Simulation summary

| Compound | Case | Functional | Remark | Mean static permittivity (at fixed strain) | Static permittivity normal to the film (at fixed strain) | Mean optical permittivity | Static permittivity along the long axis a (at fixed strain) | Static permittivity along b (at fixed strain) | Static permittivity along the polar axis c (at fixed strain) |
|---|---|---|---|---|---|---|---|---|---|
| polar orthorhombic (Pca21) HfO2 with Ti on 12.5% of the cation sites | (001) film at +2% biaxial strain, one quasi-random Hf28Ti4O64 cell | LDA | not checked against measurements | 28.5 | 29.1 | 5.44 | 23.2 | 33.3 | 29.1 |